Within MACE-MPA-0 (machine-learned potential), orthorhombic SiCN2 (Pmn2_1) ((001) biaxial strain, ε = +2%) is found to have a strain energy per atom of 9.319 meV/atom and a direction-averaged in-plane stress σip (positive for tension) of 7.813 GPa.
rutile SnO2 (P4_2/mnm) (under uniaxial strain of -3% in the [001] direction, other dimensions fixed) was studied in MACE-MPA-0 (machine-learned potential), where its strain energy per atom equals 13.25 meV/atom and its uniaxial stress (tension positive) equals -11.63 GPa.
B20 RuGe (P2_13) (uniaxial [111] strain of -1%) was studied in r2SCAN meta-GGA, where its strain energy per atom equals 1.439 meV/atom and its uniaxial stress (tension positive) equals -3.096 GPa.
RbKAlF5 (Pmmm) (+4.5% shear strain between [010] and [100]) was studied in GGA-PBEsol, where its strain energy per atom equals 1.210 meV/atom and its shear stress equals 0.513 GPa.
Within MACE-MPA-0 (machine-learned potential), PbO (Imm2) (+1.6% biaxial strain in the (001) plane, other dimensions held) is found to have a strain energy per atom of 2.078 meV/atom and a direction-averaged in-plane stress σip (positive for tension) of 0.874 GPa.
MgHg6Se5Te2 (R3m) (-2.4% biaxial strain in the (0001) plane) was studied in r2SCAN meta-GGA, where its strain energy per atom equals 8.790 meV/atom and its direction-averaged in-plane stress σip (positive for tension) equals -1.912 GPa.
CsRbNaAlH6 (F-43m) (+1% biaxial strain in the (001) plane, other dimensions held) was studied in AM05, where its strain energy per atom equals 0.501 meV/atom and its direction-averaged in-plane stress σip (positive for tension) equals 0.527 GPa.
beta-GaSe (P63/mmc) (+1.5% uniaxial strain along [1-100], other dimensions held) was studied in PET-OMat-S+D3(BJ) (machine-learned potential), where its strain energy per atom equals 1.548 meV/atom and its uniaxial stress (tension positive) equals 1.320 GPa.